DFT results

Within DFT (r2SCAN), a Fe$_2$GeMn(001) slab (space group P4/mmm, No. 123) is found to have a surface energy per unit area of 1.88 J m-2.
A (001)-oriented surface of cobalt monosilicide (CoSi) (space group P2$_1$/c, No. 14) (nonmagnetic calculation) was studied in DFT (r2SCAN), where its surface energy per unit area equals 1.98 J m-2.
The (110) surface of NaBaTaReO6 (space group P4/nmm) was studied in DFT (r2SCAN), where its surface energy per unit area equals 1.32 J m-2.
a C$_{16}$MnSc$_3$Ti$_{12}$(100) slab (space group Im-3m, No. 229) was studied in DFT (r2SCAN), where its surface energy per unit area equals 1.65 J m-2.
The (100) surface of Na7VO6 (space group Pna21) was studied in DFT (r2SCAN), where its surface energy per unit area equals 0.41 J m-2.
Within DFT (r2SCAN), the (01-12) surface of Ti4Mo2Fe7 (space group R-3m) is found to have a surface energy per unit area of 2.52 J m-2.
Within DFT (r2SCAN), a CoMo(112) slab (space group Cmme, No. 67) is found to have a surface energy per unit area of 2.44 J m-2.
Within DFT (r2SCAN), the (010) surface of LiTa3N4 (space group Pnnm) is found to have a surface energy per unit area of 2.37 J m-2.
Within DFT (r2SCAN), a (110)-oriented surface of zirconia (ZrO$_2$) (space group Cmcm, No. 63) is found to have a surface energy per unit area of 0.07 J m-2. Measurements on ZrO2 (monoclinic, P21/c) find a mean surface energy of 1.9 J/m² (surface enthalpy, derived from experimental data).
The (01-13) surface of Fe2Pd3CuAl6 (space group P-3m1) was studied in DFT (r2SCAN), where its surface energy per unit area equals 1.61 J m-2.
Within r2SCAN+rVV10, an AgHg$_2$InTe$_4$(101) slab (space group I-42m, No. 121) (remark: perhaps lowered by a distortion) is found to have a surface energy per unit area of 0.33 J m-2.
A (210)-oriented surface of iron digermanide (FeGe$_2$) (space group Fm-3m, No. 225) was studied in DFT (r2SCAN), where its surface energy per unit area equals 0.84 J m-2.
Within DFT (r2SCAN), the (210) surface of HgZn3S4 (space group Pmn21) is found to have a surface energy per unit area of 0.41 J m-2.
a FeMn$_3$Sc$_2$(001) slab (space group Cmcm, No. 63) was studied in DFT (r2SCAN), where its surface energy per unit area equals 1.92 J m-2.
a double perovskite Cs$_2$EuF$_6$Na(110) slab was studied in r2SCAN+rVV10, where its surface energy per unit area equals 0.47 J m-2.
Within r2SCAN+rVV10, an In$_3$Li$_3$Sn$_5$(21-30) slab (space group P6$_3$mc, No. 186) is found to have a surface energy per unit area of 0.63 J m-2.
Within DFT (r2SCAN), an AsK$_3$S$_3$Te(011) slab (space group Pnma, No. 62) is found to have a surface energy per unit area of 0.20 J m-2.
an In$_{13}$P$_{11}$S$_3$(10-10) slab (space group P3, No. 143) was studied in r2SCAN+rVV10 (remark: may be polar), where its surface energy per unit area equals 0.75 J m-2.
a GaSbSn(11-26) slab (space group P6$_3$/mmc, No. 194) was studied in r2SCAN+rVV10 (remark: perhaps lowered by a distortion), where its surface energy per unit area equals 0.73 J m-2.
Within DFT (r2SCAN), a Co$_4$Mn$_2$Si(10-17) slab (space group R-3m, No. 166) is found to have a surface energy per unit area of 1.96 J m-2.
Within DFT (r2SCAN), the (100) surface of ScAuGe (space group F-43m) (remark: may be polar) is found to have a surface energy per unit area of 1.62 J m-2.
Within DFT (r2SCAN), an orthorhombic calcium manganite(101) slab (remark: may be polar) is found to have a surface energy per unit area of 1.44 J m-2.
an Ag$_2$AsBiSr$_2$(121) slab (space group Pmmn, No. 59) was studied in r2SCAN+rVV10, where its surface energy per unit area equals 0.78 J m-2.
Within DFT (r2SCAN), a NaPSr(10-10) slab (space group P-62m, No. 189) is found to have a surface energy per unit area of 0.78 J m-2.
a C$_9$S(201) slab (space group C2/m, No. 12) was studied in r2SCAN+rVV10, where its surface energy per unit area equals 0.24 J m-2.
Within DFT (r2SCAN), the (001) surface of Cr3W2O15 (space group I-4) (no spin) is found to have a surface energy per unit area of 0.22 J m-2.
a FeLuSi$_2$(150) slab (space group Cmcm, No. 63) was studied in DFT (r2SCAN), where its surface energy per unit area equals 1.26 J m-2.
a B$_2$BeO$_4$(010) slab (space group Pc, No. 7) was studied in DFT (r2SCAN), where its surface energy per unit area equals 1.40 J m-2.
Within DFT (r2SCAN), a NZnZr$_2$(010) slab (space group Cmcm, No. 63) is found to have a surface energy per unit area of 1.66 J m-2.
a N$_4$Ta$_2$Zr$_3$(10-12) slab (space group P6$_3$/mmc, No. 194) was studied in DFT (PBEsol), where its surface energy per unit area equals 2.48 J m-2.
a Nb$_3$Te(211) slab (space group Pm-3n, No. 223) was studied in DFT (r2SCAN), where its surface energy per unit area equals 1.76 J m-2.
a BaO$_3$Ta(110) slab (space group Pm-3m, No. 221) was studied in DFT (PBEsol), where its surface energy per unit area equals 1.46 J m-2.